DFT results

Calculations on the nearest metal to an H on metal at an O vacancy holding one H (charge -1; with two electrons trapped on metals) in a-In–Ga–Zn–O with cation ratio In:Ga:Zn = 4:2:3 with r2SCAN ΔSCF (remark: not checked against measurements; a learned potential made the glass; most sites may ionize in a larger cell; some sites include a lasting rearrangement of the glass; most sites are probably less stable than at charge +1) yield a 1σ scatter in ΔEB(In 3d) over 6 sites where the atom is In of 0.28 eV.
With DD-PBE0 on HSE06 geometries, we obtain for Fe on Ga's site next to Mg on Ga's site in wurtzite GaN (P63mc) (charge -1, spin 5/2, about Cs symmetry, nucleus: Mg with 4 N at 2.03 to 2.05 Å, part of the defect, 3.16 Å from the atom with the most spin) (remark: the isotropic part lacks core polarization) an isotropic HFCC of magnesium-25 of -0.38 MHz and a b(²⁵Mg) = (A∥ − a)/2 of -0.16 MHz.